At the DFT-HSE06 level, Cu5Zn4In (space group P4/mmm) shows a theoretical E_gap of 0.00 eV.

According to DFT-HSE06, beryllium incorporated on the oxygen sublattice (site 1 of 3) in gamma-trititanium pentoxide (1-in-20 replacement) has a density of states within about 0.4 eV of the Fermi energy of 0.108 states/eV per atom.

According to DFT-PBEsol, the (112̄0) face of Ta₃C₂ (space group R3̄m) (slab thickness = 7.8 Å) has a density of states within about 0.2 eV of the Fermi energy of 0.633 states/eV per atom.

At the r²SCAN+SOC level, Br substituting for S in Ti2InS (space group R-3m) (25% Br) shows a density of states within about 0.4 eV of the Fermi energy of 0.828 states/eV per atom.

At the HSE12s level, the (010) face of Sc₄ZrN₅ (space group Immm) (slab thickness = 8.9 Å) (remark: doubtful: it includes the strain energy of another functional's geometry) shows a surface formation energy of 1.47 J/m^2.

According to TM, a neutral tellurium-on-selenium antisite (site 1 of 2) in Zn₃Se₂Te (space group P3m1) (24-atom supercell, referenced to the pure elements) (remark: doubtful: it includes the strain energy of another functional's geometry) has an E_form of 0.47 eV.

According to DFT-r2SCAN, RaBiO₂I (space group Cmcm) has a lowest ω_opt(Γ) (< 0 if imaginary) of 53.33 cm⁻¹.

At the HISS level, a neutral Mo vacancy (next to 2 S, 2 Se and 2 Te) in Mo3S3Se2Te (space group P1) (36-atom cell) (remark: doubtful) shows a theoretical largest gap near EF of 0.524 eV.

At the optB86b-vdW level, IrSnSe (space group P2₁/c) shows a harmonic mean of the directional hole effective masses of 0.331 m0.

At the WC level, a neutral gold-on-copper antisite in CuAuSn (space group F4̄3m) (calculated in a cell of 24 atoms) shows a density of states within about 0.4 eV of the Fermi energy of 0.339 states/eV per atom.

At the DFT-r2SCAN level, the (100) surface of Hf2MoZn2 (space group Cmmm) (3.6 Å film) shows an average nearest-neighbour interatomic distance of 2.612 Å, a film thickness t from the outermost nuclear positions of 2.152 Å and a separation of the closest pair of atoms of 2.559 Å.

At the DFT-PBEsol level, a neutral lanthanum-on-iron antisite (7-fold site) in LaFe₃Ge₂ (space group P6₃/mmc) (calculated in a cell of 36 atoms) (remark: doubtful) shows a net spin magnetization integrated over the cell of 24.52 μ_B.